First-principles data

crystal, symmetry, system, method, remark, result
CH2OH adsorbed on Ru(10-15) precovered with 1.8 acac per nm², -, "1.69 nm² cell, acac: acetylacetonate", rev-vdW-DF2, -, shortest bond from adsorbate C to surface Ru 2.09 Å; shortest bond from adsorbate O to surface Ru 2.14 Å; C-H bond length within the adsorbate 1.10 Å; C-O bond length within the adsorbate 1.45 Å; O-H bond length within the adsorbate 1.03 Å
O diffusing outward at the Mo/Si-terminated (110) surface of MoSi₂ in its tetragonal form, -, "1.9 O atoms/nm², from its most stable site up to 2.15 Å deep to that on the surface", BEEF-vdW + harmonic transition-state theory on rescaled rev-vdW-DF2 geometries and vibrations, "not checked against measurements; a host atom moved far off its site; almost no barrier, so only a formal rate", log10 of the rate constant in s⁻¹ (200 °C) 13.0; log10 of the rate constant in s⁻¹ (300 °C) 13.1; log10 of the rate constant in s⁻¹ (400 °C) 13.1
monoclinic ZrO₂, "P2₁/c, No. 14", "Mg_{Zr}-Va_{O} pair, charge -1, spin 1/2, on the O site with 3 Zr at a mean 2.09 Å, about C1 symmetry, nucleus: Zr with 6 O at 2.05 to 2.26 Å, 3.43 Å from the atom with the most spin", HSE06, "hardly checked against measurements for such a metal; the orbital term is left out, and may be large; the isotropic part lacks core polarization", axial ⁹¹Zr hyperfine coupling b (A∥ = a + 2b) -11.9 MHz
reaction Rh(EtCp)(cod)* → Rh(EtCp)* + cod* on Rh(111) precovered with 1.3 (EtCp) per nm², -, "1.57 nm² cell, cod: 1,5-cyclooctadiene", harmonic transition-state theory on optB88-vdW//rev-vdW-DF2, "the same calculation in rev-vdW-DF2 missed its lab check on clean surfaces' barriers; DFT didn't follow the whole path; may be too fast, as any rise to the separated fragments isn't counted", log10 of the forward rate constant in s⁻¹ (200 °C) -0.2; log10 of the forward rate constant in s⁻¹ (300 °C) 2.2; log10 of the forward rate constant in s⁻¹ (400 °C) 3.9
aqueous equilibrium [Hg(C2H5NO2)(OH)]⁺ + C2H4NO2⁻ + H2O ⇌ [Hg(C2H4NO2)2(H2O)2], -, "ligand, in any protonation state: glycinate", ωB97M-V/C-PCM//B3LYP-D4 with no outer waters, the same calculation in ωB97M-V/SMD missed its lab check, log10 of the binding constant at 25 °C 16.4
monoclinic HfO2, P21/c, "Pd on Hf's site, charge +1, spin 1/2, about C1 symmetry, nucleus: Hf with 7 O at 2.03 to 2.33 Å, 2.33 Å from the atom with the most spin", r2SCAN on HSE06 geometries, -, net spin on the atom (in its Voronoi cell) -0.010 electrons
amorphous In-Zn oxide (In:Zn = 5:1), -, "O atom (bonded to 3 In; 2.61 Å from the defect) at two interstitial H from a split H2 (charge 0; as one H on metal and a hydroxyl; the metals nearest to either H are In at 1.8 Å, Zn at 2.3 Å, In at 2.6 Å, In at 2.8 Å and In at 3.2 Å)", LAK on r2SCAN geometries, such values missed their lab check; a learned potential made the glass, quadrupole coupling C_Q of ¹⁷O 4.19 MHz
aqueous [Rh(NH3)2(H2O)4]³⁺, -, "octahedral, singlet", B3LYP-D4/C-PCM with no outer waters, -, O-H bond length of the most positive H 0.976 Å; zero-point energy 482.7 kJ/mol; coordination number of Rh 6